Calculated properties

compound & symmetry & case & functional & remark & substitutional energy [eV] \\
\hline
Mg2Rh5GaB2 & P4/mbm & Pb substituting for Ga, 1 in 4 & r²SCAN+SOC & - & 2.2 \\
Hf$_2$AsP & R3m & Zr$_{\mathrm{Hf}}$ (site 2 of 2), 1 in every 26 substituted & BEEF-vdW & doubtful: it includes the strain energy of another functional's geometry & -0.3 \\
Ta$_3$S$_5$ & P1 & As$_{\mathrm{S}}$ (site 7 of 10), 1 in every 20 substituted & HSE06 hybrid DFT & - & 2.2 \\
PH$_4$I & P4/nmm & Sb$_{\mathrm{P}}$, 1 in every 8 substituted & SCAN+rVV10 & doubtful: it includes the strain energy of another functional's geometry & 2.1 \\
Yb$_3$Si$_5$ & P31m & Zn$_{\mathrm{Si}}$ (3-fold site), 1 in every 15 substituted & BEEF-vdW & doubtful: it includes the strain energy of another functional's geometry & 0.6 \\
chalcopyrite silver indium sulfide & - & Ti$_{\mathrm{Ag}}$, 1 in every 8 substituted & r²SCAN+rVV10 & - & -0.5 \\
wurtz-stannite Ag$_2$CdSnS$_4$ & - & Zn$_{\mathrm{Ag}}$, 1 in every 8 substituted & SevenNet-0 (machine-learned potential) & - & -1.1 \\
WMoS$_2$Se$_2$ & - & As$_{\mathrm{S}}$ (next to 2 Mo and 1 W) in a sheet, 1 in every 12 substituted & N12 & doubtful: it includes the strain energy of another functional's geometry & 2.0 \\
BaBi$_2$F$_{12}$ & P$\bar{1}$ & O$_{\mathrm{F}}$ (site 4 of 6), 1 in every 24 substituted & SCAN+rVV10 & doubtful: it includes the strain energy of another functional's geometry & 3.1 \\
strontium hafnate & Pnma & Bi$_{\mathrm{Hf}}$, 1 in every 8 substituted & HSE06 hybrid DFT & - & 9.4 \\
TiMoC2 & R-3m & Pb substituting for Mo, 1 in 7 & PET-OMAD-S (machine-learned potential) & - & 6.1 \\
La2W2O9 & P-1 & Rh substituting for W (6-fold site), 1 in 4 & r²SCAN+rVV10 & doubtful: it includes the strain energy of another functional's geometry & 8.3 \\
germanium monosulfide & Amm2 & Sn$_{\mathrm{Ge}}$ (4-fold site), 1 in every 12 substituted & HSE06 hybrid DFT & doubtful: it includes the strain energy of another functional's geometry & -0.4 \\
Nb$_2$WS$_4$Se$_2$ & - & Sb$_{\mathrm{Se}}$ in a sheet, 1 in every 8 substituted & PET-OMat-S (machine-learned potential) & - & 2.0 \\
TiCo$_2$Ni$_3$Al$_4$ & P4mm & Pb$_{\mathrm{Al}}$ (site 3 of 4), 1 in every 16 substituted & r2SCAN meta-GGA & - & 3.2 \\
V$_3$Sn & P4/mmm & In$_{\mathrm{Sn}}$, 1 in every 8 substituted & r²SCAN+SOC & doubtful: it includes the strain energy of another functional's geometry & 0.5 \\
Ti$_{10}$Si$_7$ & P$\bar{3}$1m & As$_{\mathrm{Si}}$ (12-fold site), 1 in every 14 substituted & HSE06 hybrid DFT & - & -0.7 \\
Ti$_3$Co$_5$ & Cmmm & Hf$_{\mathrm{Ti}}$ (8-fold site), 1 in every 12 substituted & PET-OMat-S (machine-learned potential) & - & 0.4 \\
IrSn & P$\bar{3}$m1 & W$_{\mathrm{Sn}}$, 1 in every 18 substituted & MACE-MPA-0 (machine-learned potential) & - & 1.1 \\
NbMo$_2$CrN$_4$ & P3m1 & O$_{\mathrm{N}}$ (next to 6 Mo), 1 in every 16 substituted & DFT (PBEsol) & - & -0.4 \\
Sr2Au3Sn4Ge & C222 & Pt substituting for Au (5-fold site), 1 in 9 & OFR2 & doubtful: it includes the strain energy of another functional's geometry & -0.8 \\
Al$_3$As$_2$Sb & Pmn2$_1$ & Be$_{\mathrm{Al}}$ (next to 4 As), 1 in every 12 substituted & DFT (PBEsol) & doubtful & 1.0 \\
Sr$_3$In$_{11}$ & C2/m & Ge$_{\mathrm{In}}$ (10-fold site), 1 in every 22 substituted & HSE06 hybrid DFT & - & 0.5 \\
magnesium orthosilicate & Cmc2$_1$ & Se$_{\mathrm{Mg}}$ (6-fold site), 1 in every 20 substituted & DFT (PBEsol) & - & 7.7 \\